Calculated properties

| Formula | Space group | System | Functional | Remark | Result |
|---|---|---|---|---|---|
| P21/c HfO2 with 3.12% of the cations replaced by Al and 3.12% by P | - | zero stress, one Hf30AlPO64 special quasirandom structure (SQS) | GGA-PBEsol | not checked against measurements | calculated VBM–CBM gap (counting any defect levels) 4.02 eV |
| Ge | - | Co at an interstitial site, defect charge +1, spin moment 2 μB, concentration 1·10²⁰ cm⁻³, neglecting scattering by free electrons and holes | HSE06 (partly with r2SCAN force constants) + T-matrix and Boltzmann transport | the same calculation in r2SCAN missed its lab check on dopants that give free carriers; leaves out scattering by the defect's spin or reorientation | average phonon-defect relaxation rate 1/τ at 0.5 THz, force-constant change only 0.0012 ns⁻¹; average phonon-defect relaxation rate 1/τ at 1 THz, force-constant change only 0.020 ns⁻¹; average phonon-defect relaxation rate 1/τ at 1.5 THz, force-constant change only 0.21 ns⁻¹; average phonon-defect relaxation rate 1/τ at 2 THz, force-constant change only 6.3 ns⁻¹; average phonon-defect relaxation rate 1/τ at 3 THz, force-constant change only 16 ns⁻¹; average phonon-defect relaxation rate 1/τ at 4 THz, force-constant change only 23 ns⁻¹ |
| perovskite KNbO3 | - | (111) film at 0% biaxial strain, space group Cm | r2SCAN+rVV10 | not checked against measurements; functionals give different space groups | elastic strain energy relative to the stress-free state 0.1 meV per formula unit; average biaxial stress (+ tensile, − compressive) -0.1 GPa |
| α-Al2O3 | R-3c | Cl on O's site next to La on Al's site, charge 0, spin 1/2, about C1 symmetry, nucleus: Al with 6 O at 1.85 to 2.11 Å, 2.95 Å from the atom with the most spin | DD-PBE0 on HSE06 geometries | this charge is never the stable one; the isotropic part lacks core polarization | ²⁷Al isotropic hyperfine coupling constant 545 MHz; ²⁷Al dipolar hyperfine coupling b (A∥ = a_iso + 2b) 16.5 MHz |